Simulation summary

In<sub>5</sub>Ir<sub>9</sub>B<sub>4</sub> (P-62m) / r2SCAN / 400–700 nm absorption cross section per volume of a sphere in water in the small-particle limit 16 μm²/μm³ / 700–1350 nm absorption cross section per volume of a sphere in water in the small-particle limit 4.7 μm²/μm³
InSr<sub>2</sub>SbS<sub>5</sub> (Cmc2<sub>1</sub>) / r²SCAN+rVV10 / unsigned quadrupole coupling constant (QCC) of Sb 195 MHz / frequency of the uppermost Sb NQR line 58.3 MHz
V<sub>4</sub>SrK<sub>2</sub>O<sub>12</sub> (P4/nbm) / r2SCAN / E above hull 0.0 meV atom⁻¹ / cohesion energy 5.65 eV/atom / ρ<sub>calc</sub> 2.94 g cm⁻³
TlKFr<sub>2</sub>Br<sub>6</sub> (Fm-3m) / r²SCAN+rVV10 / ⟨V<sub>Bader</sub>⟩(Fr) 47.9 Å³ / ⟨V<sub>Bader</sub>⟩(K) 19.3 Å³ / ⟨V<sub>Bader</sub>⟩(Tl) 18.7 Å³ / ⟨V<sub>Bader</sub>⟩(Br) 42.1 Å³
Ti4Ta4W3 (C2/m) / r2SCAN / formation enthalpy -0.01 eV/atom
Ir<sub>7</sub>Rh<sub>2</sub>Y<sub>3</sub> (R-3m), Mössbauer hyperfine parameters of 193Ir / r2SCAN / site-averaged isomer shift δ<sub>IS</sub> (rel. to Ir metal) 1.15 mm/s
AuLi<sub>3</sub>Na<sub>2</sub>O<sub>4</sub> (C2/m) / r2SCAN / unsigned quadrupole coupling constant (QCC) of O 8.13 MHz / frequency of the uppermost O NQR line 2.43 MHz
La4Ag3Zn2 (P-3m1) / r2SCAN (remark: metallic, and in good metals electrons carry most of the heat) / B/G ratio 3.20 / longitudinal sound velocity v<sub>L</sub> 3.26 km/s / transverse wave speed c<sub>T</sub> 1.53 km/s / average sound velocity 1.72 km/s / Debye characteristic temperature 174 K / lower limit of lattice thermal conductivity 0.41 W m⁻¹ K⁻¹